1. MgBeO2 in P3m1: DFT (PBEsol) (remark: without LO-TO splitting) top zone-centre optical mode 842 cm-1
2. InGa5As3Sb3 in Cm: DFT (PBEsol) (remark: without LO-TO splitting) top zone-centre optical mode 252 cm-1
3. Au2Pb in Fd-3m, +0.8% biaxial strain parallel to (001): PET-OMAD-S (machine-learned potential) (remark: without LO-TO splitting) top zone-centre optical mode 176 cm-1
4. TlNaI2 in P4/mmm: DFT-LDA (remark: without LO-TO splitting) top zone-centre optical mode 118 cm-1